Calculated properties

P on a Sc site at the Σ3 (112)[1-10] symmetric tilt grain boundary of L1_2-ordered Al3Sc, 1.64 nm² per solute atom
functional: GGA-PBEsol
remark: not checked against measurements; the solute relaxes over 1 Å off that site
segregation energy at the most stable site, relative to a substitutional site in bulk Al3Sc (negative = favorable segregation): -1.98 eV